First-principles data

Task: estimate the r²SCAN on r²SCAN+rVV10 geometries result for an F atom (in F5Mo; bonded to Mo, and to Sn of the surface) of reacted MoF6 (split into F5Mo (on O and Sn) and F (on Sn)) on bare (110) surface of rutile SnO2 (θ = 0.78 nm⁻²) (remark: other products may be lower; less sure, as electrons probably drifted into a level that the hole pulls down).
Answer: Bader charge on F in the core-hole state, including the charge of the hole -0.01 e and Bader electron gain ΔN of the adsorbate in response to core ionization (overestimates the transferred charge) 0.24

Task: estimate the r²SCAN on r²SCAN+rVV10 geometries result for an F atom (bonded to C; one of 6 alike) of intact adsorbed hexafluoroacetylacetone (enol) on (111) face of TiN with NH filling all positions of the missing next nitrogen layer (θ = 1.08 nm⁻²) (remark: an idealized termination; a bond of the surface opens).
Answer: Bader effective charge of fluorine in the ground state -0.67 e, Bader charge on F in the core-hole state, including the charge of the hole 0.04 e, Bader electron gain ΔN of the adsorbate in response to core ionization (overestimates the transferred charge) 0.40 and max–min spread in initial-state F 1s chemical shifts among like atoms 0.60 eV

Q: What does r²SCAN on r²SCAN+rVV10 geometries give for an F atom (bonded to C; one of 2 alike) of intact adsorbed CF2 on a-Al2O3 with F coverage of 7.2 nm⁻² (θ = 0.90 nm⁻²) (remark: one small patch, and a learned potential made the glass; the surface is metastable, as it has a lower form; at best metastable, as a reacted form is lower; less sure, as electrons probably drifted into a level that the hole pulls down)?
A: The Bader charge on F in the core-hole state, including the charge of the hole is 0.07 e and the Bader electron gain ΔN of the adsorbate in response to core ionization (overestimates the transferred charge) is 0.44.

Task: estimate the r²SCAN on r²SCAN+rVV10 geometries result for an F atom (bonded to C) of intact adsorbed CH2F2 on hydroxylated monoclinic HfO2(-111), with 2.3 terminal OH and 2.3 bridging OH per nm² (coverage 0.76 per nm²).
Answer: Bader effective charge of fluorine in the ground state -0.67 e, Bader charge on F in the core-hole state, including the charge of the hole 0.07 e and Bader electron gain ΔN of the adsorbate in response to core ionization (overestimates the transferred charge) 0.09

Q: What does r²SCAN on r²SCAN+rVV10 geometries give for an F atom (bonded to 3 In of the surface) of reacted F2 (split into 2 × F (on In)) on clean (111) facet of bixbyite-structured In2O3 (θ = 0.56 nm⁻²) (remark: other products may be lower)?
A: The Bader effective charge of fluorine in the ground state is -0.77 e, the Bader charge on F in the core-hole state, including the charge of the hole is -0.05 e and the Bader electron gain ΔN of the adsorbate in response to core ionization (overestimates the transferred charge) is 0.26.

Q: What does r²SCAN give for cleavage through a sheet of F on Si sites in the (111) plane of CoSi2 in Fm-3m (fluorite-type structure, 2.05 F per nm² or 1 per 4 primitive cells of the plane, neutral cell, cut between atomic planes 1.53 Å apart, with Si outermost on both sides, with F on the relaxed surface after cleaving)?
A: The q_Bader(F) is -0.73 e, the minimum F-Co distance is 2.076 Å and the vertical position of F with respect to the outermost host atom (positive outward) is 0.36 Å.

Q: What does r²SCAN give for an additional F atom in a-Cu50Ta50 (in one simulation cell, at the energetically most favorable site, 2.14, 2.15, 2.23 and 2.26 Å from neighboring Ta atoms) (remark: a learned potential made the glass)?
A: The partial charge on fluorine from Bader analysis is -0.83 e, the est. partial vol. of F is 8.9 Å³ and the greatest distance moved by a host atom (one of the tantalum atoms) is 0.47 Å.

Task: estimate the r²SCAN on r²SCAN+rVV10 geometries result for an F atom (in F2N; bonded to N; one of 2 alike) of reacted NF3 (split into F2N (on Ge) and F (on Ge)) on Ge(100)-(2×1) with two H atoms per dimer, one at each end (θ = 0.78 nm⁻²) (remark: other products may be lower).
Answer: Bader effective charge of fluorine in the ground state -0.37 e

Q: What does r²SCAN give for the F(i) defect in Ta2C in No. 164 (ground-state configuration, F adjacent to 4 Ta)?
A: The q_Bader(F) is -0.85 e and the V_Bader(F) is 7.6 Å³.

Task: estimate the r²SCAN result for a B(Be)-F(O) pair in wurtzite BeO (charge -2, atom: F with 3 Be at 1.54 to 1.73 Å, part of the defect).
Answer: ground-state partial charge on fluorine from Bader analysis -0.95 e

Task: estimate the r²SCAN on r²SCAN+rVV10 geometries result for an F atom (in F5W; bonded to W; F-W 1.90 Å; one of 4 alike) of the adsorbed product of the step WF6 → WF5* + F* on clean (110)-oriented InAs surface (θ = 0.64 nm⁻²) (remark: the product may have lower forms; less sure, as electrons probably drifted into a level that the hole pulls down).
Answer: Bader charge on F in the core-hole state, including the charge of the hole -0.01 e and Bader electron gain ΔN of the adsorbate in response to core ionization (overestimates the transferred charge) 0.45

Task: estimate the r²SCAN on r²SCAN+rVV10 geometries result for an F atom (bonded to Ti of the surface) of reacted ClF3 (split into ClF2 (on O) and F (on Ti)) on clean anatase TiO2(101) (θ = 0.86 nm⁻²) (remark: other products may be lower).
Answer: Bader effective charge of fluorine in the ground state -0.63 e, Bader charge on F in the core-hole state, including the charge of the hole 0.02 e and Bader electron gain ΔN of the adsorbate in response to core ionization (overestimates the transferred charge) 0.29

Task: estimate the r²SCAN on r²SCAN+rVV10 geometries result for an F atom (bonded to Cl) of intact adsorbed ClF3 on hydroxylated monoclinic ZrO2(-111) surface (4.5 bridging OH/nm²) (θ = 0.75 nm⁻²) (remark: at best metastable, as a reacted form is lower; less sure, as electrons probably drifted into a level that the hole pulls down).
Answer: Bader charge on F in the core-hole state, including the charge of the hole 0.08 e and Bader electron gain ΔN of the adsorbate in response to core ionization (overestimates the transferred charge) 0.44

Q: What does r²SCAN give for interstitial fluorine at a coherent (112) twin boundary in Nb in No. 229 (laterally displaced from the ideal structure)?
A: The Bader charge on F at the most stable fault site is -0.86 e, the nearest-neighbour distance of F at the lowest-energy site in the fault is 2.058 Å, the Q_Bader(F), far from the fault is -0.87 e, the distance between F and its closest neighboring atom, far from the fault is 2.078 Å and the defect relaxation volume away from the fault, in the bulk-like region is 10.8 Å³.

Q: What does r²SCAN on r²SCAN+rVV10 geometries give for a surface F atom (bonded to Al; level with the adsorbate-free surface's top heavy atom; one of 3 alike) beside intact adsorbed ZrCl4 on AlN(0001) with 0.75 F per top-layer Al atom (θ = 1.00 nm⁻²) (remark: the slab has an unscreened polarization field; a bond of the surface opens)?
A: The Bader effective charge of fluorine in the ground state is -0.85 e, the Bader charge on F in the core-hole state, including the charge of the hole is -0.01 e and the max–min spread in initial-state F 1s chemical shifts among like atoms is 0.21 eV.

Q: What does r²SCAN give for F diffusing interstitially in V in No. 229 (highest-energy TS for 3D migration, F neighbors: 4 V) (remark: run without spin, though r2SCAN would give the crystal moments)?
A: The q_Bader(F) is -0.85 e and the V_Bader(F) is 8.2 Å³.

Task: estimate the r²SCAN on r²SCAN+rVV10 geometries result for a surface F atom (bonded to Zn, and to Mo of the adsorbate; 0.1 Å below the adsorbate-free surface's top heavy atom) beside intact adsorbed MoO2Cl2 on ZnO(10-10) (wurtzite), fluorinated, 11.9 F per square nanometre (θ = 0.75 nm⁻²) (remark: the surface is metastable, as it has a lower form; partly dissociated, with a bond stretched by over 18%; at best metastable, as a reacted form is lower; a bond of the surface opens).
Answer: Bader effective charge of fluorine in the ground state -0.73 e and Bader charge on F in the core-hole state, including the charge of the hole -0.02 e

Q: What does r²SCAN give for an Y(Ca)-F(i) pair in alpha-CaF2 (net charge 0 e)?
A: The Bader charge of one F atom 1.2 Å from the defect center is -0.83 e, the avg. Bader charge (4 F sites, 2.0 Å from defect center) is -0.83 e, the avg. Bader charge (2 Ca sites, 3.0 Å from defect center) is 1.70 e, the avg. Bader charge (3 F sites, 3.2 Å from defect center) is -0.84 e, the Bader charge of one F atom 3.3 Å from the defect center is -0.84 e and the avg. Bader charge (4 F sites, 3.4 Å from defect center) is -0.84 e.